Simulation summary

When Ca3Mn2Si3O12 (I41/a) is calculated with harmonic phonons (r2SCAN+U, with PBEsol+U's Born charges), the minimum Γ-point optical phonon frequency using r2SCAN with a Hubbard U correction (imaginary modes negative) is 78 1/cm, the r²SCAN+U mean phonon frequency ⟨ω⟩ is 439 1/cm, the E_ZPE (r²SCAN+U) is 81.7 meV/atom, the maximum phonon frequency (r2SCAN+U) is 997 1/cm, the RMS displacement of O along one axis at 0 K (r2SCAN+U) is 0.0537 Å and the average force constant of oxygen (r²SCAN+U) is 272 N/m.
We ran r2SCAN+U, harmonic on α-Cr₂BaO₇ and found that its minimum Γ-point optical phonon frequency using r2SCAN with a Hubbard U correction (imaginary modes negative) is 21 1/cm, its highest zone-centre mode frequency from r²SCAN+U, neglecting LO–TO splitting is 1048 1/cm, its minimum phonon frequency over cell-doubling q-points calculated with r2SCAN+U (negative values indicate imaginary modes) is -19 1/cm, its largest imaginary phonon frequency (r2SCAN+U, reported as negative, 0 if none) is -19 1/cm and its maximum phonon frequency (r2SCAN+U) is 1061 1/cm.
We ran harmonic phonons (r2SCAN+U, with PBEsol+U's Born charges) on Cr₂Mn₃Si₃O₁₂ (Ia3̄d) and found that its minimum Γ-point optical phonon frequency using r2SCAN with a Hubbard U correction (imaginary modes negative) is 97 1/cm, its r²SCAN+U mean phonon frequency ⟨ω⟩ is 443 1/cm, its E_ZPE (r²SCAN+U) is 82.3 meV/atom, its maximum phonon frequency (r2SCAN+U) is 1014 1/cm, its RMS displacement of O along one axis at 0 K (r2SCAN+U) is 0.0533 Å and its average force constant of oxygen (r²SCAN+U) is 290 N/m.
When α-Cu3V2O8 (P-1) (element: O) is calculated with harmonic phonons (r2SCAN+U, with PBEsol+U's Born charges), the minimum Γ-point optical phonon frequency using r2SCAN with a Hubbard U correction (imaginary modes negative) is 76 1/cm, the highest zone-centre mode frequency from r²SCAN+U, neglecting LO–TO splitting is 900 1/cm, the minimum phonon frequency over cell-doubling q-points calculated with r2SCAN+U (negative values indicate imaginary modes) is 52 1/cm, the largest imaginary phonon frequency (r2SCAN+U, reported as negative, 0 if none) is 0 1/cm, the maximum phonon frequency (r2SCAN+U) is 953 1/cm and the r²SCAN+U mean phonon frequency ⟨ω⟩ is 379 1/cm.
When olivine ScLiGeO₄ (element: Li) is calculated with r2SCAN+U, harmonic, the minimum Γ-point optical phonon frequency using r2SCAN with a Hubbard U correction (imaginary modes negative) is 64 1/cm, the highest zone-centre mode frequency from r²SCAN+U, neglecting LO–TO splitting is 853 1/cm, the minimum phonon frequency over cell-doubling q-points calculated with r2SCAN+U (negative values indicate imaginary modes) is 52 1/cm, the largest imaginary phonon frequency (r2SCAN+U, reported as negative, 0 if none) is 0 1/cm, the maximum phonon frequency (r2SCAN+U) is 868 1/cm and the r²SCAN+U mean phonon frequency ⟨ω⟩ is 384 1/cm.
We ran harmonic phonons (r2SCAN+U, with PBEsol+U's Born charges) on Mn₂BaSi₂O₇ (C2/c) and found that its minimum Γ-point optical phonon frequency using r2SCAN with a Hubbard U correction (imaginary modes negative) is 56 1/cm, its highest zone-centre mode frequency from r²SCAN+U, neglecting LO–TO splitting is 1011 1/cm, its minimum phonon frequency over cell-doubling q-points calculated with r2SCAN+U (negative values indicate imaginary modes) is 33 1/cm, its largest imaginary phonon frequency (r2SCAN+U, reported as negative, 0 if none) is 0 1/cm, its maximum phonon frequency (r2SCAN+U) is 1024 1/cm and its r²SCAN+U mean phonon frequency ⟨ω⟩ is 412 1/cm.
When MnSiO₃ (C2/c) is calculated with harmonic phonons (r2SCAN+U, with PBEsol+U's Born charges), the minimum Γ-point optical phonon frequency using r2SCAN with a Hubbard U correction (imaginary modes negative) is 70 1/cm, the highest zone-centre mode frequency from r²SCAN+U, neglecting LO–TO splitting is 1034 1/cm, the minimum phonon frequency over cell-doubling q-points calculated with r2SCAN+U (negative values indicate imaginary modes) is -38 1/cm, the largest imaginary phonon frequency (r2SCAN+U, reported as negative, 0 if none) is -38 1/cm and the maximum phonon frequency (r2SCAN+U) is 1097 1/cm.
We ran r2SCAN+U, harmonic on BaMn2CmO6 (P4/mmm) and found that its minimum Γ-point optical phonon frequency using r2SCAN with a Hubbard U correction (imaginary modes negative) is 12 1/cm, its highest zone-centre mode frequency from r²SCAN+U, neglecting LO–TO splitting is 605 1/cm, its minimum phonon frequency over cell-doubling q-points calculated with r2SCAN+U (negative values indicate imaginary modes) is -118 1/cm, its largest imaginary phonon frequency (r2SCAN+U, reported as negative, 0 if none) is -118 1/cm and its maximum phonon frequency (r2SCAN+U) is 609 1/cm.